Computed values

When Gd on Si's site in beta-Si3N4 (P63/m) (with the pure elements as reservoirs) is calculated with r²SCAN with HSE06 band edges (remark: not converged with the cell's size; the guest's 4f shell is frozen; not checked against measurements), the defect formation energy at mid-gap is 2.29 eV and the equilibrium charge state for a mid-gap Fermi level is -1 e.
When a Zn atom (in C2H5Zn; bonded to C, and to 3 O of the surface) of reacted ZnEt2 (split into C2H5Zn (on O) and C2H5 (on Al)) on bare α-Al2O3(0001) (coverage 0.73 per nm²) is calculated with HSE06 ΔSCF on r²SCAN+rVV10 geometries (remark: its lab check passed, but had no case like this; its calibration, in a metal, may not carry over; other products may be lower), the Zn 2p3/2 XPS peak position on a binding-energy scale zeroed at the adsorbate-free surface's vacuum level and calibrated with one measured line is 1026.71 eV.
We ran r²SCAN on an O atom (bonded to 2 In, 1 Ga and 1 Zn; 2.70 Å from the defect) at an O vacancy (charge +2; the missing O was bonded to 2 In, 1 Ga and 1 Zn; nearest metals In at 2.0 Å, Zn at 2.1 Å, Ga at 2.3 Å, In at 2.8 Å and In at 2.8 Å) in amorphous InGaZnO4 (cooled at 3 K/ps) (remark: such values missed their lab check; a learned potential made the glass; includes a lasting rearrangement of the glass) and found that its electric quadrupole coupling constant C_Q of the O-17 nucleus is -1.47 MHz and its η (EFG) is 0.77.
When Au on Si's site in alpha-quartz SiO2 (P3221) (charge -2, spin 1/2, about C1 symmetry, nucleus: O with 2 Si at 1.61 to 1.62 Å, 3.49 Å from the atom with the most spin) is calculated with r²SCAN on HSE06 geometries, the oxygen-17 quadrupole coupling constant (QCC) is -5.20 MHz and the N↑ − N↓ in the atom's Voronoi cell is 0.013 electrons.
We ran DD-r²SCAN on substitutional Cr in elemental silicon (energetically preferred configuration in each charge state) and found that its (0/-1) acceptor level above the valence band is 0.92 eV, its d(ET − EV)/dp, 0/-1 level is -3 meV/GPa and its pressure coefficient of the (0/-1) transition level relative to the conduction band, as depth below the CBM is -14 meV/GPa.
We ran B2GP-PLYP-D3(BJ)//ωB97X-D3(BJ) on gaseous Ni(O2CH)2 (name: bis(formato)nickel) (remark: the singlet is spin-contaminated, so the true gap may differ much; a ground state's spin is unsure) and found that its Eel(S = 0) − Eel(S = 1) is 0.28 eV.
When a substrate-free HfO2 film with a thickness of 4 cation layers, cut parallel to the (011) plane of the polar Pca21 crystal (P along c, 1 F⁻ adsorbed on the P+ surface and 1 F substituting for O on the P− surface per 37 Å²) is calculated with r²SCAN+rVV10 (remark: not checked against measurements), the mean Bader charge of the cations in cation layer 1 from the face the polarization points toward is 2.62 e, the mean Bader charge of the cations in cation layer 2 from the face the polarization points toward is 2.63 e, the mean Bader charge of the cations in cation layer 3 from the face the polarization points toward is 2.67 e and the mean Bader charge of the cations in cation layer 4 from the face the polarization points toward is 2.60 e.
We ran r²SCAN+rVV10 on an inhibitor layer of benzotriazole (bound by benzotriazole → C6H5N3*) on pristine Ru(0001) (supercell area 1.57 nm², surface density 0.6 molecules per nm²) and found that its fractional surface coverage by the molecules' van der Waals spheres is 0.28, its D_max of the openings in the layer is 7.6 Å and its mean vertical distance from the surface to the molecules' topmost atoms is 2.7 Å.